DFT results

Q: What does transition-state theory on HSE06-D3(BJ)//r²SCAN+rVV10 give for the reaction O-H* + AsH3 → O-AsH2* + H2 (with that O pulled off the surface in the product's settled form, so that the unit has no bond to the surface) on amorphous Al2O3 with 7.2 OH per nm² (1.11 nm² cell, gas at 10 Pa) (remark: not checked against measurements; a product has no bond to the surface, and might desorb; includes a surface proton's move; one patch of a glass that a learned potential made; the slab has a lower form)?
A: The base-10 logarithm of the product desorption rate constant in s⁻¹ at 250 °C is 12.8.

Q: What does transition-state theory on HSE06-D3(BJ)//r²SCAN+rVV10 give for the reaction Cl* + aniline → NHPh* + HCl on chlorinated monoclinic HfO2(-111) slab with a terminal Cl density of 2.3 nm⁻² and a bridging Cl density of 6.9 nm⁻² (in-plane cell area 1.31 nm², pressure of the gas 10 Pa) (remark: not checked against measurements; includes the strain of a crowded layer)?
A: The base-10 logarithm of the product desorption rate constant in s⁻¹ at 250 °C is 12.9.